{"compound": "NbW2Mo", "space_group": "No. 216", "method": "rSCAN", "remark": "doubtful", "density of states within about 0.2 eV of the Fermi energy [states/eV per atom]": 0.398}
{"compound": "Ba3SnO4", "space_group": "No. 139", "method": "DFT (PBEsol)", "density of states within about 0.2 eV of the Fermi energy [states/eV per atom]": 0.241, "Hill shear modulus [GPa]": 30.57, "VRH Young's modulus [GPa]": 80.09, "elastic modulus C11 [GPa]": 156.3, "elastic modulus C12 [GPa]": 78.69, "elastic modulus C13 [GPa]": 27.66}
{"compound": "HfNb2TiC4", "space_group": "No. 10", "method": "HSEsol", "density of states within about 0.2 eV of the Fermi energy [states/eV per atom]": 0.252}
{"compound": "Cu3Cd", "space_group": "No. 221", "method": "N12-SX", "density of states within about 0.2 eV of the Fermi energy [states/eV per atom]": 0.224}
{"compound": "Fe7CoN2", "space_group": "No. 139", "method": "PBEsol+SOC", "density of states within about 0.2 eV of the Fermi energy [states/eV per atom]": 1.143, "maximum local spin moment [μB]": 2.963, "magnitude of the largest atomic orbital magnetic moment [μB]": 0.098}
{"compound": "Ta2Mo3C2N3", "space_group": "No. 156", "method": "DFT (PBEsol)", "density of states within about 0.2 eV of the Fermi energy [states/eV per atom]": 0.207}
{"compound": "Ta5Pt3", "space_group": "No. 65", "method": "optB88-vdW", "density of states within about 0.2 eV of the Fermi energy [states/eV per atom]": 0.775}
{"compound": "RhGa2", "space_group": "I4/mcm", "method": "r2SCAN meta-GGA", "remark": "doubtful", "density of states within about 0.2 eV of the Fermi energy [states/eV per atom]": 0.426, "Hill shear modulus [GPa]": 56.04, "VRH Young's modulus [GPa]": 147.6, "Poisson's ratio from the Hill-averaged bulk and shear moduli": 0.317}
{"compound": "vanadium(IV) carbide", "space_group": "No. 63", "method": "HSE06 hybrid DFT", "remark": "doubtful: it relaxed to a cell whose proportions differ from the given one's by over 8%", "density of states within about 0.2 eV of the Fermi energy [states/eV per atom]": 0.335, "average v_F [10⁵ m/s]": 6.445}
{"compound": "VW", "space_group": "No. 65", "method": "SCAN", "density of states within about 0.2 eV of the Fermi energy [states/eV per atom]": 0.887, "average v_F [10⁵ m/s]": 5.133}
{"compound": "Sr2Pt3Ge", "space_group": "No. 166", "method": "DFT (PBEsol)", "density of states within about 0.2 eV of the Fermi energy [states/eV per atom]": 0.502, "Hill shear modulus [GPa]": 41.57, "VRH Young's modulus [GPa]": 111.4, "elastic modulus C11 [GPa]": 201.7, "elastic modulus C12 [GPa]": 72.26, "elastic modulus C13 [GPa]": 78.59}
{"compound": "Hf2GaBi3", "space_group": "No. 115", "system": "under biaxial strain of -3% in the (001) plane", "method": "HSE06 hybrid DFT", "density of states within about 0.2 eV of the Fermi energy [states/eV per atom]": 0.299, "E(ε) − E(0) [meV per atom]": 27.98, "avg. in-plane stress (+ = tension) [GPa]": -6.618}
{"compound": "Ti2Ni", "space_group": "No. 139", "system": "using the Ti2Au cell parameters", "method": "DFT (PBEsol)", "density of states within about 0.2 eV of the Fermi energy [states/eV per atom]": 1.092, "average v_F [10⁵ m/s]": 2.545, "Drude ħω_p (rms average over x, y and z) [eV]": 3.896, "ħω_p,ab [eV]": 3.747, "Drude plasma energy ħω_p along the c axis [eV]": 4.177, "orientation-averaged ρλ product [10⁻¹⁶ Ω m²]": 10.52}
{"compound": "BaCuGe3", "space_group": "No. 107", "method": "rev-vdW-DF2", "density of states within about 0.2 eV of the Fermi energy [states/eV per atom]": 0.270}
{"compound": "Ti2TaZrN4", "space_group": "No. 139", "method": "DFT (PBEsol)", "density of states within about 0.2 eV of the Fermi energy [states/eV per atom]": 0.418, "Hill shear modulus [GPa]": 181.1, "VRH Young's modulus [GPa]": 453.3, "elastic modulus C11 [GPa]": 671.8, "elastic modulus C12 [GPa]": 115.4, "elastic modulus C13 [GPa]": 118.9}
{"compound": "A15-type V3Ge", "system": "ε = -1.5% along [001], all other strain components zero", "method": "TM", "density of states within about 0.2 eV of the Fermi energy [states/eV per atom]": 1.468, "E(ε) − E(0) [meV per atom]": 3.804, "tension-positive uniaxial stress [GPa]": -6.148}
{"compound": "FeIrRhGe", "space_group": "No. 216", "method": "LDA (VWN)", "density of states within about 0.2 eV of the Fermi energy [states/eV per atom]": 1.395, "average v_F [10⁵ m/s]": 1.784, "electron spin polarization in an energy window around E_F [%]": -72.47, "maximum local spin moment [μB]": 2.819}
{"compound": "MgPt5P", "space_group": "No. 123", "method": "optB88-vdW", "density of states within about 0.2 eV of the Fermi energy [states/eV per atom]": 0.446}
{"compound": "Ti3VGa2N2", "space_group": "No. 156", "method": "r2SCAN meta-GGA", "density of states within about 0.2 eV of the Fermi energy [states/eV per atom]": 0.512}
{"compound": "CuPt4", "space_group": "No. 87", "system": "under biaxial strain of -0.8% in the (001) plane", "method": "HSE06 hybrid DFT", "density of states within about 0.2 eV of the Fermi energy [states/eV per atom]": 0.726, "E(ε) − E(0) [meV per atom]": 1.155, "avg. in-plane stress (+ = tension) [GPa]": -1.227}
{"compound": "YFe2Ga2C", "space_group": "No. 123", "system": "under biaxial strain of -3% in the (001) plane", "method": "SOGGA", "density of states within about 0.2 eV of the Fermi energy [states/eV per atom]": 0.562, "E(ε) − E(0) [meV per atom]": 34.46, "avg. in-plane stress (+ = tension) [GPa]": -14.75}
{"compound": "Hf2PdAg", "space_group": "No. 225", "method": "HSE06 hybrid DFT", "density of states within about 0.2 eV of the Fermi energy [states/eV per atom]": 0.908, "average v_F [10⁵ m/s]": 4.386}
{"compound": "B19 CdAu", "system": "using the ZrAu cell parameters", "method": "HSE06 hybrid DFT", "density of states within about 0.2 eV of the Fermi energy [states/eV per atom]": 0.257, "average v_F [10⁵ m/s]": 13.12}
{"compound": "La2ZnSi", "space_group": "No. 225", "method": "BLYP", "density of states within about 0.2 eV of the Fermi energy [states/eV per atom]": 0.760, "average v_F [10⁵ m/s]": 3.550}